At the r²SCAN, on the structure from r²SCANh level, SbAsSe₃ (space group No. 62) shows an electronic permittivity in r2SCAN of 14.72.
According to r²SCAN, on the structure from r²SCAN+rVV10, YSb₃S₆ (space group No. 11) has an electronic permittivity in r2SCAN of 11.41.
At the r²SCAN, on the structure from HSEsol level, Cu₂Ga₂Te₃S (space group No. 5) shows an electronic permittivity in r2SCAN of 10.36.
According to r²SCAN, on the structure from HSE06, zircon-type LaVO₄ has an electronic permittivity in r2SCAN of 3.88.
According to r²SCAN, on the structure from HSEsol, orthorhombic InS has an electronic permittivity in r2SCAN of 8.04.
According to r²SCAN, on the structure from HSEsol, ordered Mg₀.₅Hg₀.₅Te (space group No. 122) has an electronic permittivity in r2SCAN of 7.56.
According to r²SCAN, on the structure from HSEsol, LiGaGe₂Te₆ (space group No. 9) has an electronic permittivity in r2SCAN of 8.99.
At the r²SCAN, on the structure from HSE06 level, SrCuScS₃ (space group No. 63) shows an electronic permittivity in r2SCAN of 6.80.
According to r²SCAN, on the structure from B3LYP, Ti₂SnO₆ (space group No. 162) has an electronic permittivity in r2SCAN of 5.69.
At the r²SCAN, on the structure from HSEsol level, MgIn₂SnSb₄ (space group No. 121) shows an electronic permittivity in r2SCAN of 12.85.
At the r²SCAN, on the structure from r²SCAN+D4 level, HgP2 (space group P-3m1) shows an electronic permittivity in r2SCAN of 18.02.
At the r²SCAN, on the structure from HSEsol level, Rb2HgSnTe4 (space group I-42m) shows an electronic permittivity in r2SCAN of 7.21.
According to r²SCAN, on the structure from HSEsol, AgCdAlTe₃ (space group No. 20) has an electronic permittivity in r2SCAN of 7.56.
At the r²SCAN, on the structure from r²SCANh level, In2GeS (space group I-42d) shows an electronic permittivity in r2SCAN of 12.01.
At the r²SCAN, on the structure from r²SCANh level, Sr₃Nb₂O₈ (space group No. 166) shows an electronic permittivity in r2SCAN of 3.43.
At the r²SCAN, on the structure from r²SCANh level, ZnInAsTe (space group No. 160) shows an electronic permittivity in r2SCAN of 10.27.
At the r²SCAN, on the structure from HSE06 level, Sr₂Bi₄Ti₅O₁₈ (space group No. 41) shows an electronic permittivity in r2SCAN of 5.77.
According to r²SCAN, on the structure from r²SCANh, zircon LuVO₄ has an electronic permittivity in r2SCAN of 4.12.
According to r²SCAN, on the structure from HSEsol, CuCd₂GaTe₄ (space group No. 121) has an electronic permittivity in r2SCAN of 9.25.